Simulation summary

## C3H8N2O6Zn (P212121)
r2SCAN+rVV10 results
C 2p orbital occupancy per atom: 1.9
C 2p-band center vs. VBM (occupied states): -6.30 eV
O 2p orbital occupancy per atom: 4.8
O 2p-band center vs. VBM (occupied states): -3.51 eV